Compound	Symmetry	System	Method	Remark	Result
Li3UO4	I4/mmm	-	HSE06	-	calculated Eg 3.44 eV
Ti6WO12	R-3	-	r2SCAN	-	mean atomic volume 10.3 Å³ per atom
ZnAl4Sb4S	#160	-	PBEsol	without LO-TO splitting	highest Γ-point phonon frequency 429 cm-1
Be2CdHgTe4	I-4	-	HSE06	-	a 6.146 angstrom; c-axis length 11.84 angstrom; density 6.248 g/cm³; mean nearest-neighbour (NN) spacing 2.549 angstrom
Sc2RuCo	#123	-	LDA	-	calculated Eg 0.00 eV
Cs2Sb2STe2Se	#1	-	DD-RSH-CAM	-	calculated Eg 2.41 eV
MgZnSe2	#156	at a pressure of 3 GPa	PBE0	-	calculated lowest direct bandgap 3.555 eV
TaNb2N	#65	-	PBEsol	without LO-TO splitting	highest Γ-point phonon frequency 695 cm-1